Calculated properties

| Compound | Case | Theory | Remark | Lower limit of log10 of the uptake rate on Cu(111) over that on ZrO2 (150 °C) | Lower limit of log10 of the uptake rate on Cu(111) over that on ZrO2 (350 °C) | Upper limit of log10 of the uptake rate on Cu(111) over that on ZrO2 (150 °C) | Upper limit of log10 of the uptake rate on Cu(111) over that on ZrO2 (350 °C) |
|---|---|---|---|---|---|---|---|
| Cu(111) (bare) versus the hydroxylated monoclinic ZrO2(-111) surface (4.5 bridging OH groups per nm²) | initial uptake of HfCl4 after the inhibitor 3-hexyne (100 Pa; a layer with a one-molecule gap in each cell wherever it stays), precursor pressure at the surface 10 Pa | transition-state theory on rev-vdW-DF2//r2SCAN+rVV10 (no better than guessing on published processes) | this method missed its lab check on sticking probabilities; first steps on ideal surfaces, not a film's selectivity; the limits are for a further step that takes 1 s or no time; this approach missed its lab check on selectivity; uptake on ZrO2 is rough | -8.8 | -11.1 | 0.0 | -0.1 |